Q: What does DFT-r2SCAN give for SiGe (F-43m) with V on 1.56% of the Ge sites (3.7×10²⁰ cm⁻³) (ordered alloy, periodic array of neutral dopants, at the undoped r2SCAN lattice, no spin-orbit coupling) (remark: the same calculation in HSE06 missed its lab check)?
A: The conductivity effective mass of the undoped host with the same number of holes in the rigid-band model is 0.298 m0 and the unscreened plasma frequency ħω_p (rigid-band model of the undoped host, same hole density) is 1.30 eV.